MACE-MPA-0 (machine-learned potential) run on Ni3Pd2Rh3Fe8 in Amm2 finished: lowest optical phonon at the zone centre (negative if imaginary) = 69.76 cm⁻¹
r2SCAN run on UCdO4 in Cmmm, +0.8% uniaxial strain along [001] finished: lowest optical phonon at the zone centre (negative if imaginary) = 85.80 cm⁻¹, mean electronic relative permittivity = 4.882, long-wavelength refractive index (mean over directions) = 2.209